an isolated pair of neutral Ne and Sr atoms, lowest electronic state found, relative to the separate atoms | scalar-relativistic CCSD(T) (remark: not checked against measurements) | interaction potential at an internuclear distance of 3 Å: 0.167 eV | interaction potential at an internuclear distance of 3.25 Å: 0.111 eV | interaction potential at an internuclear distance of 3.5 Å: 0.072 eV
isolated system of one neutral titanium atom and one neutral iron atom, lowest electronic state found, relative to the separate atoms | scalar-relativistic Hartree-Fock (remark: not checked against measurements) | interaction potential at an internuclear distance of 1.1 Å: 36.80 eV | interaction potential at an internuclear distance of 1.2 Å: 24.17 eV | interaction potential at an internuclear distance of 1.3 Å: 16.90 eV | interaction potential at an internuclear distance of 1.4 Å: 12.37 eV | interaction potential at an internuclear distance of 1.5 Å: 9.489 eV
an isolated pair of neutral Te and Re atoms, lowest electronic state found, relative to the separate atoms | scalar-relativistic ωB97M-V (remark: not checked against measurements; lacks spin-orbit coupling, which matters here) | interaction potential at an internuclear distance of 1.1 Å: 199.9 eV | interaction potential at an internuclear distance of 1.2 Å: 131.0 eV | interaction potential at an internuclear distance of 1.3 Å: 86.80 eV | interaction potential at an internuclear distance of 1.4 Å: 57.35 eV | interaction potential at an internuclear distance of 1.5 Å: 37.26 eV | interaction potential at an internuclear distance of 1.6 Å: 23.40 eV
isolated system of one neutral oxygen atom and one neutral tungsten atom, lowest electronic state found, relative to the separate atoms | scalar-relativistic LDA (remark: not checked against measurements) | interaction potential at an internuclear distance of 0.2 Å: 9263.7 eV | interaction potential at an internuclear distance of 0.25 Å: 5666.4 eV | interaction potential at an internuclear distance of 0.3 Å: 3673.2 eV | interaction potential at an internuclear distance of 0.35 Å: 2446.8 eV | interaction potential at an internuclear distance of 0.4 Å: 1679.1 eV | interaction potential at an internuclear distance of 0.45 Å: 1187.9 eV
isolated system of one neutral cobalt atom and one neutral strontium atom, lowest electronic state found, relative to the separate atoms | scalar-relativistic r²SCAN (remark: not checked against measurements; r2SCAN's free Co atom has a configuration that isn't the lowest in CCSD(T)) | interaction potential at an internuclear distance of 1.5 Å: 6.916 eV | interaction potential at an internuclear distance of 1.6 Å: 3.661 eV | interaction potential at an internuclear distance of 1.8 Å: 0.936 eV | interaction potential at an internuclear distance of 2 Å: -0.436 eV | interaction potential at an internuclear distance of 2.2 Å: -0.831 eV
isolated system of one neutral scandium atom and one neutral hafnium atom, lowest electronic state found, relative to the separate atoms | scalar-relativistic MP2 (remark: not checked against measurements; lacks spin-orbit coupling, which matters here; less sure, as one determinant describes the pair poorly) | interaction potential at an internuclear distance of 1.8 Å: 1.903 eV | interaction potential at an internuclear distance of 2 Å: -0.028 eV
an isolated pair of neutral S and Ar atoms, lowest electronic state found, relative to the separate atoms | scalar-relativistic ωB97M-V (remark: not checked against measurements) | interaction potential at an internuclear distance of 0.45 Å: 939.6 eV | interaction potential at an internuclear distance of 0.5 Å: 704.8 eV | interaction potential at an internuclear distance of 0.6 Å: 428.6 eV | interaction potential at an internuclear distance of 0.7 Å: 282.8 eV | interaction potential at an internuclear distance of 0.8 Å: 192.5 eV | interaction potential at an internuclear distance of 0.9 Å: 128.3 eV
an isolated pair of neutral He and Ge atoms, lowest electronic state found, relative to the separate atoms | scalar-relativistic CCSD(T) (remark: not checked against measurements) | interaction potential at an internuclear distance of 2.2 Å: 0.123 eV | interaction potential at an internuclear distance of 2.4 Å: 0.048 eV
an isolated pair of neutral Si and Mo atoms, lowest electronic state found, relative to the separate atoms | scalar-relativistic LDA (remark: not checked against measurements) | interaction potential at an internuclear distance of 1.1 Å: 63.86 eV | interaction potential at an internuclear distance of 1.2 Å: 39.81 eV | interaction potential at an internuclear distance of 1.3 Å: 24.20 eV | interaction potential at an internuclear distance of 1.4 Å: 14.21 eV | interaction potential at an internuclear distance of 1.5 Å: 7.732 eV | interaction potential at an internuclear distance of 1.6 Å: 3.391 eV
isolated system of one neutral bromine atom and one neutral iodine atom, lowest electronic state found, relative to the separate atoms | scalar-relativistic r²SCAN (remark: not checked against measurements) | interaction potential at an internuclear distance of 0.7 Å: 927.7 eV | interaction potential at an internuclear distance of 0.8 Å: 564.4 eV | interaction potential at an internuclear distance of 0.9 Å: 352.1 eV | interaction potential at an internuclear distance of 1 Å: 228.2 eV | interaction potential at an internuclear distance of 1.1 Å: 152.5 eV | interaction potential at an internuclear distance of 1.2 Å: 103.3 eV
an isolated pair of neutral O and Cd atoms, lowest electronic state found, relative to the separate atoms | scalar-relativistic PBE0 (remark: not checked against measurements) | interaction potential at an internuclear distance of 0.2 Å: 7258.7 eV | interaction potential at an internuclear distance of 0.25 Å: 4494.1 eV | interaction potential at an internuclear distance of 0.3 Å: 2933.7 eV | interaction potential at an internuclear distance of 0.35 Å: 2016.1 eV | interaction potential at an internuclear distance of 0.4 Å: 1445.3 eV | interaction potential at an internuclear distance of 0.45 Å: 1059.1 eV
isolated system of one neutral palladium atom and one neutral bismuth atom, lowest electronic state found, relative to the separate atoms | scalar-relativistic LDA (remark: not checked against measurements; lacks spin-orbit coupling, which matters here) | interaction potential at an internuclear distance of 2 Å: -0.104 eV | interaction potential at an internuclear distance of 2.2 Å: -2.238 eV | interaction potential at an internuclear distance of 2.4 Å: -2.725 eV